r2SCAN+rVV10 with the gap of HSE06, with independent particles predicts that CdAl4Sb4S (R3m) has a film extinction coefficient at 193 nm of 2.43 and a film refractive index at 193 nm of 1.24.

r2SCAN meta-GGA gives fluorite CdF2 (Fm-3m) a shear modulus of elasticity of 35 GPa and a Young's modulus of 94 GPa. Experiment gives it a shear modulus of 33.01 GPa (fluorite, 295 K, Hill average of single-crystal constants, ultrasonic pulse).